First-principles data

Formula	Symmetry	Case	Functional	Result
PtNiSi	F-43m	-	DFT-PBEsol	lowest q = 0 optical phonon frequency ν_opt (minus sign if imaginary) 191.4 1/cm
trigonal CdZnSSe	P3m1, No. 156	-	DFT-PBEsol	lowest q = 0 optical phonon frequency ν_opt (minus sign if imaginary) 44.84 1/cm
Mn2SSe	P3m1	-	MACE-MPA-0 (machine-learned potential)	lowest q = 0 optical phonon frequency ν_opt (minus sign if imaginary) 35.29 1/cm
monoclinic Mg4SSe2Te	Pm, No. 6	-	DFT-PBEsol	lowest q = 0 optical phonon frequency ν_opt (minus sign if imaginary) 45.74 1/cm; average electronic part of the relative permittivity 4.929
rhombohedral Y2Ni3SbCl	R3m, No. 160	-	MACE-MPA-0 (machine-learned potential)	lowest q = 0 optical phonon frequency ν_opt (minus sign if imaginary) 59.34 1/cm
NiAs-type nickel bismuthide	P63/mmc, No. 194	+1% axial strain in the [0001] direction	PET-OMAD-S (machine-learned potential)	lowest q = 0 optical phonon frequency ν_opt (minus sign if imaginary) 95.20 1/cm
SiS2	P6222	-	DFT-PBEsol	lowest q = 0 optical phonon frequency ν_opt (minus sign if imaginary) -59.45 1/cm
hexagonal close-packed yttrium	-	-	PET-OMat-S (machine-learned potential)	lowest q = 0 optical phonon frequency ν_opt (minus sign if imaginary) 77.24 1/cm
rhombohedral AlGaS3	R32, No. 155	-	DFT-PBEsol	lowest q = 0 optical phonon frequency ν_opt (minus sign if imaginary) 99.65 1/cm
monoclinic La4N3F3	P2/m, No. 10	-	DFT-PBE	lowest q = 0 optical phonon frequency ν_opt (minus sign if imaginary) -80.05 1/cm
zinc-blende ZnSe	-	(001)-plane biaxial strain: -1%	DFT-PBEsol	lowest q = 0 optical phonon frequency ν_opt (minus sign if imaginary) 211.6 1/cm
tetragonal TiNbC2	P4/mmm, No. 123	external pressure of 4.5 GPa	DFT-PBE	lowest q = 0 optical phonon frequency ν_opt (minus sign if imaginary) 261.6 1/cm
antifluorite sodium oxide	-	(110)-plane biaxial strain: +1.6%	DFT-PBEsol	lowest q = 0 optical phonon frequency ν_opt (minus sign if imaginary) 226.5 1/cm; average electronic part of the relative permittivity 3.278; mean long-wavelength refractive index 1.810
wurtzite GaP	P63mc	-	DFT-PBEsol	lowest q = 0 optical phonon frequency ν_opt (minus sign if imaginary) 74.58 1/cm
D022 vanadium trialuminide	I4/mmm, No. 139	-	DFT-PBE	lowest q = 0 optical phonon frequency ν_opt (minus sign if imaginary) 214.6 1/cm
In4PAs2Sb	Cm	-	DFT-PBEsol	lowest q = 0 optical phonon frequency ν_opt (minus sign if imaginary) 35.21 1/cm